InGeSb (#164) / r²SCAN+rVV10 / shear modulus 24 GPa / Young's modulus 62 GPa
La2Te5 (Cmcm) / r²SCAN+rVV10 / shear modulus 26 GPa / Young's modulus 65 GPa
LuHfRu2 (Fm-3m) / r²SCAN / shear modulus 84 GPa / Young's modulus 218 GPa
Hf3PtN (Cmcm) / r²SCAN / shear modulus 100 GPa / Young's modulus 257 GPa